DFT results

acetic acid adsorbed on TiN(111), with a full layer of O in the places of the next N (intact molecule, surface coverage 1.08 nm^-2) was studied in RPA@PBEsol//r2SCAN+rVV10 (remark: not checked against measurements; an idealized termination; at best metastable, as a reacted form is lower in r2SCAN+rVV10; a bond of the surface opens), where its adsorption energy, defined as E(adsorbate/surface) − E(surface) − E(free adsorbate) equals -0.57 eV. Within ωB97M-V//r2SCAN+rVV10, N2H4 adsorbed on bare Si(100), with buckled dimers (p(2×2)) (coverage 0.85 per nm², intact) (remark: the same calculation in r2SCAN+rVV10 missed its lab check; at best metastable, as a reacted form is lower in r2SCAN+rVV10) is found to have an adsorption energy, defined as E(adsorbate/surface) − E(surface) − E(free adsorbate) of -1.92 eV. Within ωB97M-V//r2SCAN+rVV10, EtOH adsorbed on bare α-Al2O3(0001) (intact molecule, surface coverage 0.73 nm^-2) is found to have an adsorption energy, defined as E(adsorbate/surface) − E(surface) − E(free adsorbate) of -1.76 eV. SiH3(NMe2) adsorbed on a free monolayer of WS2 (intact molecule, surface coverage 0.72 nm^-2) was studied in rev-vdW-DF2//r2SCAN+rVV10 (remark: not checked against measurements), where its adsorption energy, defined as E(adsorbate/surface) − E(surface) − E(free adsorbate) equals -0.44 eV. Hf(NEt2)4 adsorbed on amorphous SiO2 with 4.1 Si-CH3 per nm² (intact molecule, surface coverage 0.34 nm^-2) was studied in ωB97M-V//r2SCAN+rVV10 (remark: not checked against measurements; one small patch, and a learned potential made the glass), where its adsorption energy, defined as E(adsorbate/surface) − E(surface) − E(free adsorbate) equals -0.97 eV. Within optB88-vdW//rev-vdW-DF2, atomic fluorine adsorbed on ruthenium (0001) with carbon preadsorbed at 3.9 atoms/nm² (surface cell area 1.02 nm²) (remark: the same calculation in rev-vdW-DF2 missed its lab check on clean surfaces; the search may have missed a lower arrangement of the layer) is found to have an energy of adsorption (negative = exothermic) of -3.97 eV and a change in adsorption energy relative to the clean surface (positive = weaker binding) of 0.28 eV. Al(Me-amd)Cl2 adsorbed on Al-terminated θ-CuAl2(001) (Me-amd: N,N'-dimethylacetamidinate) was studied in r2SCAN+rVV10//rev-vdW-DF2 (remark: the same calculation in rev-vdW-DF2 missed its lab check), where its energy of adsorption (negative = exothermic) equals -2.00 eV and its formation energy w.r.t. Al(s) + CH4(g) + NH3(g) + HCl(g) + H2(g) equals -0.61 eV. Within rev-vdW-DF2, SiCl2 adsorbed on Rh(111) precovered with 15.9 Si per nm² (1.01 nm² cell) (remark: this method missed its lab check on clean surfaces) is found to have an energy of adsorption (negative = exothermic) of -1.77 eV and a change in adsorption energy relative to the clean surface (positive = weaker binding) of 1.64 eV. BuNH2 adsorbed on amorphous Si3N4 with 4.3 NH2 and 4.3 NH per nm² (intact molecule, surface coverage 0.86 nm^-2) was studied in r2SCAN+rVV10 (remark: not checked against measurements; one small patch, and a learned potential made the glass; the surface is metastable, as it has a lower form; a bond of the surface opens), where its adsorption energy, defined as E(adsorbate/surface) − E(surface) − E(free adsorbate) equals -1.02 eV. CH3CH2CHCH2/Mo(110) was studied in rev-vdW-DF2 (remark: this method missed its lab check), where its energy of adsorption (negative = exothermic) equals -1.88 eV and its formation energy referenced to gas-phase CH4 and H2 equals 1.58 eV. Within r2SCAN+rVV10//rev-vdW-DF2, SiH3Cl adspecies on the Si termination of TaSi2(10-12) (remark: the same calculation in rev-vdW-DF2 missed its lab check) is found to have an energy of adsorption (negative = exothermic) of -1.03 eV and a formation energy taking SiH4(g), HCl(g) and H2(g) as reference states of -1.82 eV. Ru(acac)3 adsorbed on Al-terminated RuAl(100) (acac: acetylacetonate) was studied in rev-vdW-DF2 (remark: this method missed its lab check), where its energy of adsorption (negative = exothermic) equals -3.49 eV and its formation energy relative to Ru(s), CH4(g), H2O(g) and H2(g) equals 13.58 eV. Within ωB97M-V//r2SCAN+rVV10, adsorption structure of SiH2 on bare, non-hydroxylated m-HfO2(-111) (intact molecule, surface coverage 0.76 nm^-2) (remark: not checked against measurements; a bond of the surface opens) is found to have an adsorption energy, defined as E(adsorbate/surface) − E(surface) − E(free adsorbate) of -1.64 eV. Within rev-vdW-DF2//r2SCAN+rVV10, SiH2(NHtBu)2 adsorbed on a free monolayer of h-BN (intact molecule, surface coverage 0.74 nm^-2) (remark: not checked against measurements) is found to have an adsorption energy, defined as E(adsorbate/surface) − E(surface) − E(free adsorbate) of -0.61 eV. Within rev-vdW-DF2, SiBr3Cl adsorbed on C49 TiSi2(021) with Si termination (a < c < b setting) (remark: this method missed its lab check) is found to have an energy of adsorption (negative = exothermic) of -0.44 eV and a formation energy (gas-phase reference states: HCl, SiH4, HBr, H2) of -3.46 eV. CH3CCH on Si-terminated tetragonal MoSi2(112) was studied in rev-vdW-DF2 (remark: this method missed its lab check), where its energy of adsorption (negative = exothermic) equals -2.16 eV and its formation energy referenced to gas-phase CH4 and H2 equals 2.67 eV.